CsHfO(AsO4) (Pna21, no. 33) was studied in HSE06, on the structure from r2SCAN, of the electrons alone, at long wavelengths, where its n_HSE06 equals 1.726 and its optical birefringence from the HSE06 hybrid functional equals 0.039.

Within HSE06, on the structure from r2SCAN+rVV10, of the electrons alone, at long wavelengths, TlLu(SO4)2 (R-3, no. 148) is found to have a n_HSE06 of 1.677 and an optical birefringence from the HSE06 hybrid functional of 0.022.

Within HSE06, on the structure from r2SCAN+rVV10, of the electrons alone, at long wavelengths, Na2O2 (P-62m) is found to have a n_HSE06 of 1.513 and an optical birefringence from the HSE06 hybrid functional of 0.177.

Within HSE06, on the structure from r2SCAN+rVV10, of the electrons alone, at long wavelengths, NaAg3Sc4S8 (P-3m1) is found to have a n_HSE06 of 2.668 and an optical birefringence from the HSE06 hybrid functional of 0.050.

K2Mg(TeO3)2 (R-3m, no. 166) was studied in HSE06, on the structure from r2SCANh, of the electrons alone, at long wavelengths, where its n_HSE06 equals 1.734 and its optical birefringence from the HSE06 hybrid functional equals 0.189.

K2TiOF4 (P4/mmm, no. 123) was studied in HSE06, on the structure from r2SCAN, of the electrons alone, at long wavelengths, where its n_HSE06 equals 1.540 and its optical birefringence from the HSE06 hybrid functional equals 0.327.

Within HSE06, on the structure from r2SCAN, of the electrons alone, KCO2(NO3) (P1, no. 1) is found to have a n_HSE06 of 1.401 and an optical birefringence from the HSE06 hybrid functional of 0.180.

NaBO2 (R-3c) was studied in HSE06, on the structure from r2SCAN, of the electrons alone, at long wavelengths, where its n_HSE06 equals 1.526 and its optical birefringence from the HSE06 hybrid functional equals 0.110. In experiments on it, the refractive index is 1.461 (at 589 nm, least principal value).

Within HSE06, on the structure from r2SCAN, of the electrons alone, at long wavelengths, RbAu3Se2 (P-3m1, no. 164) is found to have a n_HSE06 of 2.338 and an optical birefringence from the HSE06 hybrid functional of 0.324.

Within HSE06, on the structure from r2SCAN+rVV10, of the electrons alone, at long wavelengths, KBO2 (R-3c) is found to have a n_HSE06 of 1.516 and an optical birefringence from the HSE06 hybrid functional of 0.103. Experimentally, it has a refractive index of 1.526 (at 589 nm, middle principal value).

Within HSE06, on the structure from r2SCAN, of the electrons alone, at long wavelengths, K2Pb2Si2O7 (P-3m1, no. 164) is found to have a n_HSE06 of 1.809 and an optical birefringence from the HSE06 hybrid functional of 0.164. As measured, K2Pb2Si2O7 (phase not stated) has a refractive index of 1.72 (at 589 nm, least principal value).

CdSnSiS4 (I-4) was studied in HSE06, on the structure from r2SCAN+rVV10, of the electrons alone, at long wavelengths, where its n_HSE06 equals 2.764 and its optical birefringence from the HSE06 hybrid functional equals 0.064.

Within HSE06, on the structure from r2SCAN+rVV10, of the electrons alone, at long wavelengths, TlSbO3 (Fd-3m) is found to have a n_HSE06 of 2.332 and an optical birefringence from the HSE06 hybrid functional of 0.000.

Li2CN2 (P63/mmc) was studied in HSE06, on the structure from r2SCAN, of the electrons alone, at long wavelengths, where its n_HSE06 equals 1.666 and its optical birefringence from the HSE06 hybrid functional equals 0.440.

Within HSE06, on the structure from r2SCAN, of the electrons alone, at long wavelengths, Na3AlF6 (P21/c) is found to have a n_HSE06 of 1.344 and an optical birefringence from the HSE06 hybrid functional of 0.001. Experiment gives it a refractive index of 1.338 and a size of the birefringence of 0.001 (cryolite, monoclinic, at 589 nm, maximum birefringence).

Within HSE06, on the structure from r2SCAN+rVV10, of the electrons alone, at long wavelengths, NaAuSe (Cmme, no. 67) is found to have a n_HSE06 of 2.253 and an optical birefringence from the HSE06 hybrid functional of 0.666.